With HSE06 ΔSCF on r2SCAN+rVV10 geometries, we obtain for an Al atom (bonded to O and 2 C, and to O of the surface) of intact adsorbed AlMe2(OiPr) on a-Al₂O₃ functionalized with OH at 7.2 groups/nm² (adsorbate coverage of 0.90 per nm²) (remark: its lab check passed, but had no case like this; one small patch, and a learned potential made the glass; the surface is metastable, as it has a lower form; a bond of the surface opens) an Al 2p3/2 chemical shift referenced to the substrate's own Al 2p3/2 line of -0.58 eV.